Computed values

Compound & Symmetry & Theory & ΔHf [eV atom⁻¹] & observed \\
\hline
Sr3Nb5O15 & P4/mbm & r2SCAN & -3.10 & - \\
Tl2CeAg2S4 & C2/m & HSE06 & -0.81 & - \\
monoclinic HfO2 & P21/c & PBE0 & -3.65 & formation enthalpy -1144.7 kJ/mol, or -3.9547 eV/atom (monoclinic, 298 K) \\
La5CoPb3 & P63/mcm & r2SCAN & -0.60 & - \\
ScMn2Pd9 & P4/mmm & r2SCAN & -0.53 & - \\
Ag2S & P2_12_12_1, orthorhombic & r2SCAN & -0.10 & Ag2S (P21/c): formation enthalpy -7.6 kcal/mol (298 K) \\
LiThCu4 & F-43m, cubic & r2SCAN & -0.12 & - \\
YBO3 & Cmcm & r2SCAN & -3.38 & - \\
Y2SeI2 & R-3m, rhombohedral & rev-vdW-DF2 & -1.59 & - \\
rock-salt BaTe & - & PBEsol & -1.79 & formation enthalpy -64.4 kcal/mol (298 K) \\
Y3PbC & Pm-3m, cubic & r2SCAN & -0.72 & - \\
Co5Al3 & Cmmm, orthorhombic & r2SCAN & -0.38 & - \\